Calculations on the reaction Rh(C2H4)2(acac)* → Rh(C2H4)(acac)* + C2H4* on Rh(111) precovered with 5.7 NH per nm² (1.57 nm² cell, acac: acetylacetonate) with harmonic transition-state theory on RPBE//rev-vdW-DF2 (remark: the barrier may be far too high, as the path may not begin at the reactant's lowest pose; DFT didn't follow the whole path; may be too fast, as any rise to the separated fragments isn't counted; the reactant is unbound in this method, so this means little) yield a decadic logarithm of the forward rate coefficient in s⁻¹ at 200 °C of -16.3, a decadic logarithm of the forward rate coefficient in s⁻¹ at 300 °C of -11.3 and a decadic logarithm of the forward rate coefficient in s⁻¹ at 400 °C of -7.7.